{"compound": "PtCrK4F12", "space_group": "R-3m", "system": "+1.5% equibiaxial strain in (0001)", "method": "HSEsol", "max. atomic spin moment ms [μ_B]": 1.722}
{"compound": "NdLaO3", "space_group": "P3m1", "system": "-1.6% equibiaxial strain in (0001)", "method": "LDA", "unit-cell parameter a [Å]": 3.744, "unit-cell parameter c [Å]": 6.042, "ρ [g cm⁻³]": 7.497, "avg. NN distance rNN [Å]": 2.332, "minimum first-shell distance around O [Å]": 2.238, "longest O–neighbour distance in the first coordination sphere [Å]": 3.086}
{"compound": "Ge3SSeTe", "space_group": "Imm2", "method": "PBEsol", "cell volume per atom [Å³/atom]": 22.5}
{"compound": "Zn4CdMg3O8", "space_group": "Pm", "system": "+2.4% equibiaxial strain in (001)", "method": "HSE06@PBE", "computed VBM–CBM gap [eV]": 2.98}
{"compound": "Zr2Ba3Te7", "space_group": "I4/mmm", "method": "PBEsol", "E_f [eV per atom]": -1.22}
{"compound": "WNbSi4", "space_group": "Cmmm", "method": "MACE-MPA-0 (machine-learned potential)", "E_f [eV per atom]": -0.42}
{"compound": "Li3SbO4", "space_group": "I4/mmm", "method": "PBEsol", "min. optical phonon freq. at Γ (imag. as negative) [cm⁻¹]": -135.9, "one-third of the trace of the high-frequency dielectric tensor": 4.092, "long-wavelength refractive index n∞ averaged over polarisation directions": 2.023, "double refraction (ne − no)": -0.037}
{"compound": "GaBNP", "space_group": "P3m1", "system": "pressurized to 2 GPa", "method": "vdW-DF-C09", "electronic density of states near the Fermi level (within about 0.2 eV) [states/eV per atom]": 0.159, "average electron speed at the Fermi level [10⁵ m/s]": 12.06}
{"compound": "GeSi7", "space_group": "Pmm2", "system": "at 1 GPa", "method": "PET-OMat-S (machine-learned potential)", "min. optical phonon freq. at Γ (imag. as negative) [cm⁻¹]": 111.5}
{"compound": "Tl2CO3", "space_group": "C2/m", "system": "+4.5% biaxial (010) strain at constant perpendicular cell length", "method": "PBEsol", "remark": "doubtful", "hole conductivity effective mass (directional harmonic mean) [m0]": 3.563}
{"compound": "AlGa3Mn4", "space_group": "Pmmm", "system": "using the Ti4Ga3Al cell parameters", "method": "rSCAN", "magnetic moment per atom [μB/atom]": 1.72}
{"compound": "AgCo", "space_group": "P3m1", "system": "collinear AFM, moments changing sign from one (11-20) plane to the next", "method": "PBEsol", "magnetic moment per atom [μB/atom]": 0.00}
{"compound": "MoWNb2O8", "space_group": "C2/m", "method": "PBE", "E_f [eV per atom]": -2.17}
{"compound": "CdHg4Te5", "space_group": "Imm2", "method": "PBEsol", "cell volume per atom [Å³/atom]": 34.5}
{"compound": "cubic perovskite SnPbO3", "method": "PW91", "remark": "doubtful: it includes the strain energy of another functional's geometry", "E_f [eV per atom]": -1.36}
{"compound": "ZrPtS2Se2", "system": "sheet, +1.5% biaxial strain in its plane", "method": "GFN1-xTB (tight binding)", "remark": "doubtful: this method may have relaxed the cell to another structure than the given one", "hole conductivity effective mass (directional harmonic mean) [m0]": 1.487, "elastic strain energy [meV per atom]": 2.643, "mean normal membrane stress (tension positive) [N/m]": 0.742}
{"compound": "InGa3S4", "space_group": "P3m1", "method": "rVV10", "hole conductivity effective mass (directional harmonic mean) [m0]": 0.282, "VRH shear modulus G [GPa]": 19.57, "Hill-averaged Young's modulus [GPa]": 49.26, "elastic modulus C11 [GPa]": 94.40, "elastic modulus C12 [GPa]": 28.18}
{"compound": "Ti2LaNaO6", "space_group": "I-42m", "system": "+2.4% equibiaxial strain in (100)", "method": "GW (G0W0 from PBE)", "computed minimum vertical band gap [eV]": 3.262}
{"compound": "MnGe3SSe3", "space_group": "R3m", "method": "SevenNet-0 (machine-learned potential)", "remark": "doubtful: it relaxed to a cell whose proportions differ from the given one's by over 8%", "E_f [eV per atom]": -0.21}
{"compound": "MgGeN2", "space_group": "P3m1", "system": "+1% biaxial (0001) strain at constant perpendicular cell length", "method": "PET-MAD-S 1.6 (machine-learned potential)", "elastic strain energy [meV per atom]": 2.566, "direction-averaged in-plane stress σip (positive for tension) [GPa]": 3.363}
{"compound": "Si8C7Ge", "space_group": "Pm", "system": "under uniaxial strain of -2.4% in the [001] direction", "method": "r²SCAN", "electronic density of states near the Fermi level (within about 0.4 eV) [states/eV per atom]": 0.061, "elastic strain energy [meV per atom]": 9.106, "applied uniaxial stress (σ > 0 for tension) [GPa]": -10.84}
{"compound": "orthorhombic SnCdO3", "method": "MACE-MPA-0 (machine-learned potential)", "E_f [eV per atom]": -1.56}
{"compound": "Hf3Si3N8", "space_group": "Imm2", "method": "HSE06@PBE", "computed minimum vertical band gap [eV]": 2.519}
{"compound": "CoErGe3", "space_group": "Cmmm", "method": "PBE", "cell volume per atom [Å³/atom]": 18.0}